{"formula": "LaInGe2O7", "sg": "C2/m", "xc": "DFT (PBEsol)", "average of the 6 shortest interatomic distances from the La site [Å]": 2.424}
{"formula": "InLaCl6", "sg": "C2/c", "xc": "rev-vdW-DF2", "average of the 6 shortest interatomic distances from the La site [Å]": 2.791}
{"formula": "La2Si2O7", "sg": "C2/m", "xc": "DFT (PBEsol)", "average of the 6 shortest interatomic distances from the La site [Å]": 2.407}